Computed values

Crystal	System	Method	Remark	Result
bare W(110)	reaction Mo(C6H6)2 → C12H11Mo* + H* (by C-H scission) at a full inhibitor layer of butanethiol (bound by BuSH → C4H9S* + ½ H2; 6.1 per nm²), 1.48 nm² cell	r2SCAN+rVV10	not checked against measurements; from a constrained structure, not a true saddle; the inhibitors move aside, over an unknown barrier	E_TS − E_IS, with the adsorbed state as initial state (IS) 6.62 eV
chlorinated monoclinic HfO2(-111), with 2.3 terminal Cl and 6.9 bridging Cl per nm²	reaction Cl* + Hf(MeCp)2Me(OMe) → Me* + Hf(MeCp)2Cl(OMe) (Hf(MeCp)2Me(OMe) = methoxo(methyl)bis(methylcyclopentadienyl)hafnium), 1.31 nm² cell, gas at 10 Pa	transition-state theory on optB88-vdW//r2SCAN+rVV10	r2SCAN+rVV10 missed its lab check on sticking probabilities; includes the strain of a crowded layer	log10 of the site-normalized net reaction rate in s⁻¹ at 150 °C, with competing channels neglected -14.8; log10 of the site-normalized net reaction rate in s⁻¹ at 250 °C, with competing channels neglected -12.8; log10 of the site-normalized net reaction rate in s⁻¹ at 350 °C, with competing channels neglected -11.4; log10 of the site-normalized net reaction rate in s⁻¹ at 450 °C, with competing channels neglected -10.4
OH-terminated amorphous SiO2 (4.1 OH nm⁻²)	H2 adsorbed on a full inhibitor layer of butyl(dimethylamino)dimethylsilane (bound by SiMe2(nBu)(NMe2) + H* → SiC6H15* + C2H7N; 2.1 per nm²), 1.45 nm² periodic slab, gas held at 10 Pa	transition-state theory on optB88-vdW//r2SCAN+rVV10	r2SCAN+rVV10 missed its lab check on layers' densities and losses; one patch of a glass that a learned potential made; the slab has a lower form	log₁₀ of the equilibrium fractional surface coverage of the undissociated molecule at 250 °C, reactions excluded -9.2
clean (100) surface of TiN	reaction C2H3O2* + H2 → AcOH + H* at a full inhibitor layer of acetic acid (bound by AcOH → C2H3O2* + ½ H2; 5.6 per nm²), 1.78 nm² periodic slab, gas held at 10 Pa	transition-state theory on optB88-vdW//r2SCAN+rVV10	r2SCAN+rVV10 missed its lab check on layers' densities and losses	E_A (Arrhenius) for volatile product desorption at 250 °C 1.83 eV; log10(k_des/s⁻¹) of the gaseous product at 250 °C 0.3